Computed values

Calculations on the band of the rock of CH3 bonded to N (the higher in wavenumber of 2 such; 3 modes per cell) at the reacting site before the step O-H* + O-Hf(NEtMe)3* → (O)2Hf(NEtMe)2* + HNEtMe (earlier: Hf(NEtMe)4 binds at O-H and loses NEtMe as HNEtMe) on amorphous SiO2 with 4.1 OH per nm² (1.5 nm² cell) with rev-vdW-DF2 (remark: not checked against measurements; one small patch, and a learned potential made the glass) yield an IR intensity per cell with the field normal to the surface of 18 km/mol.

Calculations on the band of the Ge-Cl stretch of Cl bonded to Ge (one mode per cell) at the reacting site before the step GeH4(g) + Cl* → GeH3* + HCl(g) (at a surface Ge atom next to Si) on Cl-terminated Si(001)-(2×1) (simulation cell of 2.4 nm²) with rev-vdW-DF2 (remark: not checked against measurements) yield an IR intensity per cell with the field normal to the surface of 7.6 km/mol.